DFT results

Calculations on Mg4Ag4Zn7Ga (Immm) (middle pair) with DFT-PBEsol (remark: doubtful) yield a defect–defect interaction energy (negative if attractive) of -0.005 eV.
Calculations on La2Ti13Se12 (P1) (middle pair) with PET-OMat-S (machine-learned potential) yield a defect–defect interaction energy (negative if attractive) of -1.047 eV.
Calculations on Co3Ni2ZnSi9 (C2/c) (far pair) with GFN1-xTB (tight binding) (remark: doubtful: it includes the strain energy of another functional's geometry) yield a defect–defect interaction energy (negative if attractive) of -0.252 eV.
Calculations on Nb8CuRh7 (Fmmm) (close pair) with DFT-HSE06 (remark: doubtful: it includes the strain energy of another functional's geometry) yield a defect–defect interaction energy (negative if attractive) of 0.040 eV.
Calculations on Cd5CuZnSTe6 (P1) (far pair) with DFT-HSE06 (remark: doubtful: it includes the strain energy of another functional's geometry) yield a defect–defect interaction energy (negative if attractive) of -0.065 eV.
With HSE12s, we obtain for Mn7FeAl8 (I4/mmm) (close pair) (remark: doubtful: it includes the strain energy of another functional's geometry) a defect–defect interaction energy (negative if attractive) of 0.070 eV.
With SG4, we obtain for Mo2Al2B7C (Fmm2) (close pair) (remark: doubtful: it includes the strain energy of another functional's geometry) a defect–defect interaction energy (negative if attractive) of 0.566 eV.
With DFT-PBEsol, we obtain for Zn2Pt19Ag15 (Cm) (middle pair) (remark: doubtful: the reference from which the result counts may be unsound) a defect–defect interaction energy (negative if attractive) of -0.100 eV.